{"formula": "NaAu(CN3S2)2·3H2O", "sg": "P-1", "case": "(001) surface, ending in H over O", "xc": "r2SCAN+rVV10", "filled surface states above valence top [eV]": 0.12, "tensile surface stress averaged over directions [N/m]": 0.2}
{"formula": "Ba9La2S12", "sg": "C2/m", "case": "(13-3) surface, ending in 2 S over Ba9La2S8", "xc": "r2SCAN+rVV10", "filled surface states above valence top [eV]": 0.29, "tensile surface stress averaged over directions [N/m]": 0.7}
{"formula": "Sr4(CN2)N2", "sg": "Pnma", "case": "(101) surface, ending in Sr over N, N (out of CN), Sr, C (out of CN) and 2 N", "xc": "r2SCAN", "filled surface states above valence top [eV]": 0.17, "empty surface states below conduction bottom [eV]": 0.73, "tensile surface stress averaged over directions [N/m]": 0.6}
{"formula": "orthorhombic Al2SeO6", "sg": "Pnnm, no. 58", "case": "(001)-oriented surface, a half-occupied layer of SeO2 termination above 2 O", "xc": "r2SCAN", "filled surface states above valence top [eV]": 1.19, "empty surface states below conduction bottom [eV]": 0.10, "tensile surface stress averaged over directions [N/m]": 0.9}
{"formula": "monoclinic RuYCaSrO6", "sg": "Pc, no. 7", "case": "(010)-oriented surface, O termination above O and Ca", "xc": "r2SCAN", "filled surface states above valence top [eV]": 0.34, "tensile surface stress averaged over directions [N/m]": 0.1}
{"formula": "SrSiTeO6", "sg": "P312", "case": "(0001) surface, ending in half a plane of Sr over 3 O", "xc": "r2SCAN", "filled surface states above valence top [eV]": 0.29, "tensile surface stress averaged over directions [N/m]": -1.1}
{"formula": "CaGe2O5", "sg": "P-1", "case": "(110) surface, ending in 2 O over O", "xc": "r2SCAN", "filled surface states above valence top [eV]": 0.30, "empty surface states below conduction bottom [eV]": 0.17, "tensile surface stress averaged over directions [N/m]": 2.3}
{"formula": "ferroelectric orthorhombic ZrO2", "case": "(010)-oriented surface, O termination above Zr, O and O", "xc": "r2SCAN", "filled surface states above valence top [eV]": 0.31, "empty surface states below conduction bottom [eV]": 0.18, "tensile surface stress averaged over directions [N/m]": -0.7}
{"formula": "rhombohedral chromium tungsten fluoride (CrWF6)", "sg": "R-3, no. 148", "case": "(11-20)-oriented surface, F termination above F and F", "xc": "r2SCAN+U", "filled surface states above valence top [eV]": 0.53, "empty surface states below conduction bottom [eV]": 0.12, "tensile surface stress averaged over directions [N/m]": -0.2}
{"formula": "delta-Gd2Si2O7", "sg": "Pnma, no. 62", "case": "(210)-oriented surface, O termination above O", "xc": "r2SCAN", "filled surface states above valence top [eV]": 0.62, "empty surface states below conduction bottom [eV]": 0.51, "tensile surface stress averaged over directions [N/m]": 0.2}
{"formula": "monoclinic Cs2Ca3S4O16", "sg": "P21/c, no. 14", "case": "(100)-oriented surface, O termination above SO2", "xc": "r2SCAN", "filled surface states above valence top [eV]": 0.63, "empty surface states below conduction bottom [eV]": 0.23, "tensile surface stress averaged over directions [N/m]": 0.7}
{"formula": "monoclinic YbSr2SbO6", "sg": "P21/c, no. 14", "case": "(010)-oriented surface, O termination above O and SrO", "xc": "r2SCAN", "filled surface states above valence top [eV]": 0.36, "tensile surface stress averaged over directions [N/m]": 0.7}